First-principles data

| Formula | Space group | System | Functional | Remark | Result |
|---|---|---|---|---|---|
| LiNbO3-type MgTiO3 | R3c | +2% biaxial strain in the (0001) plane, other dimensions held | PET-MAD-S 1.6 (machine-learned potential) | - | strain energy 10.66 meV per atom; half-trace of the in-plane stress tensor (compression negative) 7.939 GPa |
| SiGe₄C₃ | I4̄2m | +4.5% biaxial strain in the (100) plane | SCAN+rVV10 | - | strain energy 47.44 meV per atom; half-trace of the in-plane stress tensor (compression negative) 11.21 GPa |
| polar orthorhombic ZrO₂ | - | +3% biaxial strain in the (010) plane | r2SCAN | doubtful: two programs disagree under PBEsol | strain energy 20.89 meV per atom |
| Mg₂GeSe₄ | Fd3̄m | +0.75% biaxial strain in the (001) plane | r2SCAN | - | strain energy 0.654 meV per atom; half-trace of the in-plane stress tensor (compression negative) 0.625 GPa |